Calculated properties

compound; case; functional; Bader charge on Ru in the ground state [e]; Bader atomic charge q(Ru) in the core-hole final state, hole charge counted [e]
(0001) face of ruthenium with 25% of its hcp hollows filled by oxygen in a 2×2 superstructure; "surface Ru atom (bonded to O and 9 Ru, and to C of the adsorbate; 1.1 Å below the adsorbate-free surface's top heavy atom) beside intact adsorbed hexafluoroacetylacetone (enol), coverage 0.99 per nm²"; r²SCAN on r²SCAN+rVV10 geometries; 0.31; -0.03